Computed values

Within r²SCAN, the (100) surface of CeNi2As2 (P4/nmm) (6.3 Å film) is found to have a ⟨dNN⟩ of 2.450 angstrom, a slab thickness d between the centres of the outermost atoms of 4.799 angstrom and a minimum atomic pair distance r_min of 2.273 angstrom.
Within r²SCAN, Ag2Mg6Rh(10-10) (P-3m1, trigonal) (d_slab = 8.0 Å) is found to have a ⟨dNN⟩ of 2.712 angstrom, a slab thickness d between the centres of the outermost atoms of 7.172 angstrom and a minimum atomic pair distance r_min of 2.623 angstrom.
The (110) surface of NbMnCoGa (F-43m) (8.3 Å film) was studied in GGA-PBEsol, where its ⟨dNN⟩ equals 2.469 angstrom, its slab thickness d between the centres of the outermost atoms equals 6.433 angstrom and its minimum atomic pair distance r_min equals 2.413 angstrom.
Ga3InLa4(11-20) (R-3m, rhombohedral) (d_slab = 13.3 Å) was studied in r²SCAN, where its ⟨dNN⟩ equals 3.221 angstrom and its minimum atomic pair distance r_min equals 3.171 angstrom.
Within GGA-PBEsol, IrMn3(111) (Pm-3m, cubic) (d_slab = 6.2 Å) (remark: doubtful) is found to have a ⟨dNN⟩ of 2.498 angstrom, a slab thickness d between the centres of the outermost atoms of 4.090 angstrom and a minimum atomic pair distance r_min of 2.494 angstrom.
A 2D sheet of NbTe4Zr (C2/m, monoclinic) (thickness of 2 layers) was studied in r²SCAN+D3(BJ), where its ⟨dNN⟩ equals 2.832 angstrom, its separation of the outermost nuclei along the surface normal equals 10.44 angstrom and its average interlayer spacing equals 6.783 angstrom.
A thin (0001)-oriented layer of In3ScZr3 (~12 Å thick, indexed on the ordered crystal's axes, outermost In replaced by Cd) was studied in GGA-PBEsol, where its ⟨dNN⟩ equals 2.993 angstrom, its separation of the outermost nuclei along the surface normal equals 9.857 angstrom and its minimum distance d_min from a substitution site to any atom in the rest of the slab equals 3.029 angstrom.
Within r²SCAN, AlMoTi2(110) (P4/mmm, tetragonal) (d_slab = 13.7 Å) is found to have a ⟨dNN⟩ of 2.689 angstrom, a slab thickness d between the centres of the outermost atoms of 11.69 angstrom and a minimum atomic pair distance r_min of 2.613 angstrom.
Within HSE, Hg2S4SeZn3(010) (Cm, monoclinic) (d_slab = 5.9 Å) is found to have a ⟨dNN⟩ of 2.341 angstrom, a slab thickness d between the centres of the outermost atoms of 4.428 angstrom and a minimum atomic pair distance r_min of 2.264 angstrom.
Within r²SCAN, CoSn4(001) (I41/acd, tetragonal) (d_slab = 11.5 Å) is found to have a ⟨dNN⟩ of 2.643 angstrom, a slab thickness d between the centres of the outermost atoms of 8.900 angstrom and a minimum atomic pair distance r_min of 2.581 angstrom.
Within r²SCAN, In3Sb2(10-10) (P-3m1, trigonal) (d_slab = 8.5 Å) is found to have a ⟨dNN⟩ of 2.933 angstrom, a slab thickness d between the centres of the outermost atoms of 7.152 angstrom and a minimum atomic pair distance r_min of 2.808 angstrom.
Within GGA-PBEsol, the (100) surface of CoPtNi2 (I4/mmm) (7.2 Å film) is found to have a ⟨dNN⟩ of 2.468 angstrom, a slab thickness d between the centres of the outermost atoms of 5.457 angstrom and a minimum atomic pair distance r_min of 2.445 angstrom.
Within r²SCAN+D3(BJ), a 2D sheet of NiSe (R-3m, rhombohedral) (thickness of 4 layers) is found to have a ⟨dNN⟩ of 2.300 angstrom, a separation of the outermost nuclei along the surface normal of 21.27 angstrom and an average interlayer spacing of 6.022 angstrom.
Within r²SCAN, FeGe2RuSr(100) (I-4m2, tetragonal) (d_slab = 4.1 Å) is found to have a ⟨dNN⟩ of 2.582 angstrom, a slab thickness d between the centres of the outermost atoms of 2.599 angstrom and a minimum atomic pair distance r_min of 2.434 angstrom.
The (010) surface of MgHf5N6 (C2/m) (9.5 Å film) was studied in r²SCAN, where its ⟨dNN⟩ equals 2.182 angstrom, its slab thickness d between the centres of the outermost atoms equals 7.919 angstrom and its minimum atomic pair distance r_min equals 2.080 angstrom.
Au4Pd3Y(100) (Immm, orthorhombic) (d_slab = 9.9 Å) was studied in r²SCAN, where its ⟨dNN⟩ equals 2.821 angstrom, its slab thickness d between the centres of the outermost atoms equals 8.075 angstrom and its minimum atomic pair distance r_min equals 2.774 angstrom.